Computed values

- NaCr2S4 (P2/m), (110) surface, 9.0 Å film: PBE surface energy 0.41 J/m²
- CoCu3 intermetallic (R-3m), (11-20) face, 6.2 Å film: MACE-MPA-0 (machine-learned potential) surface energy 1.71 J/m²